Simulation summary

[LAK] SrCu in Pm-3m: DOS within ~0.2 eV of E_F = 0.742 states/eV per atom, average Fermi velocity = 6.342 10⁵ m/s
[DFT-LDA] Ba₂YZrO₆ in C2/m, +2.25% biaxial strain in the (010) plane, other dimensions held: DOS within ~0.2 eV of E_F = 0.976 states/eV per atom
[r2SCAN meta-GGA] MoWPt4 in C2/m, +1.6% biaxial strain in the (100) plane, other dimensions held: DOS within ~0.2 eV of E_F = 0.569 states/eV per atom, strain energy per atom = 16.65 meV/atom, average of the two in-plane principal stresses (tension taken as positive) = 10.52 GPa
[DFT-LDA] MnRuFeAl in F-43m (remark: not the ground state): DOS within ~0.2 eV of E_F = 0.392 states/eV per atom, average Fermi velocity = 1.790 10⁵ m/s, near-E_F spin polarization = 61.41 %, largest single-site spin moment (m_max) = 2.132 Bohr magnetons